Simulation summary

| formula | system | method | result |
|---|---|---|---|
| Re_5 on bare CoSi₂(111) terminated by a Si-Co-Si trilayer | most stable 3D or vertical isomer | r²SCAN+rVV10 | d_min(Re-Re) in the cluster 2.46 Å; shortest bond length to surface Si 2.36 Å; cluster charge by Bader (QTAIM) partitioning -0.33 e; Hirshfeld-partitioned net spin moment on the supported cluster 1.7 μB; energy to detach the cluster from the support with its shape held frozen (positive if bound) 18.59 eV |
| Re_2 cluster adsorbed on Pt(111) | most stable 3D or vertical isomer | r²SCAN+rVV10 | d_min(Re-Re) in the cluster 2.21 Å; shortest bond length to surface Pt 2.42 Å; cluster charge by Bader (QTAIM) partitioning 0.81 e; Hirshfeld-partitioned net spin moment on the supported cluster 2.2 μB; energy to detach the cluster from the support with its shape held frozen (positive if bound) 6.23 eV |